crystal & space group & case & functional & E_surf [J/m²] \\
\hline
CaV2O6 & P-3 & (20-21) surface & r2SCAN meta-GGA & 0.3 \\
(0001)-oriented Co4PtGa5 surface & R-3m & - & r2SCAN meta-GGA & 1.3 \\